{"compound": "NbTaAl2O8", "space_group": "Cm, monoclinic", "method": "DFT (PBE)", "mean distance from Ta to its 5 nearest neighbours [Å]": 1.961, "mean distance from Nb to its 5 nearest neighbours [Å]": 1.960}